DFT results

Compound & Symmetry & Case & Functional & Remark & Result \\
\hline
a-In–Ga–Zn–O with cation ratio In:Ga:Zn = 3:1:2 & - & O atom (bonded to 1 In, 1 Ga and 1 Zn; 2.50 Å from the defect) at interstitial H (charge +1; as a hydroxyl; nearest metals Zn at 2.2 Å, Ga at 2.5 Å, In at 2.6 Å, In at 2.9 Å and In at 2.9 Å) & r2SCAN & not checked against measurements; a learned potential made the glass; without the cell's charged background, about 0.2 eV higher per unit of positive charge; with the core hole its sign may differ & initial-state O 1s core-level binding energy shift relative to the O average in the defect-free film -0.31 eV; defect-induced initial-state shift in the O 1s binding energy of the same atom -0.02 eV \\
an N dangling bond (backed by three Ga) near the interface of Si3N4 on the polar faces of GaN & - & 0.8 Å into the GaN from interface 2, the N face, (000-1), of GaN against Si3N4, total charge +1, reaction: N-H + H on an anion → bare N + H2 & HISS & one path at one site in one model; the end was held apart, and is no minimum; a lower spin state wasn't relaxed; not checked against measurements & reaction energy (negative = exothermic) 5.84 eV \\
reaction Ru(acac)2(CO)2* → Ru(acac)2(CO)* + CO* on Ru(0001) precovered with 7.5 H per nm² & - & 1.59 nm² cell, acac: acetylacetonate & harmonic transition-state theory on r2SCAN+rVV10//rev-vdW-DF2 & the same calculation in rev-vdW-DF2 missed its lab check on clean surfaces' barriers; may be too fast, as any rise to the separated fragments isn't counted & log10 of the forward rate constant in s⁻¹ at 200 °C 11.1; log10 of the forward rate constant in s⁻¹ at 300 °C 11.5; log10 of the forward rate constant in s⁻¹ at 400 °C 11.7 \\
diamond cubic Si & Fd-3m & Au on Si's site next to N on Si's site, charge 0, C3v symmetry, local vibrational mode: the only one, 2-fold degenerate & RPBE at r2SCAN's lattice & the ground state's spin is unsure; another spin is lower in r2SCAN & harmonic wavenumber for a supercell of 64 lattice sites with single-k-point sampling 615 cm^-1 \\